Simulation summary

| crystal | case | method | remark | trap energy E_T − E_V for the +2/+1 transition, with respect to the a-HfO2 valence band [eV] | trap energy E_T − E_V for the +1/0 transition, with respect to the a-HfO2 valence band [eV] |
|---|---|---|---|---|---|
| near-interfacial V_O defect containing 2 added H atoms, a-HfO2 on a-SiO2 | z = 0.8 Å into amorphous SiO2, with z = 0 at interface 1 | TASK | one site in one model; a metastable level in HSE06; the same calculation in HSE06 missed its lab check | 4.31 | 0.32 |